Simulation summary

Q: What does DFT (r2SCAN) give for the (1 0 1) surface of Al3Co2Fe in No. 123 (8.0 Å thin film) (remark: doubtful: the cells may be in different spin or electronic states, so their differences needn't come from the stated change)?
A: The net magnetic moment is 0.38 μB/atom.

Task: estimate the DFT (r2SCAN) result for ZrCoNiIn in F-43m.
Answer: net magnetic moment 0.50 μB/atom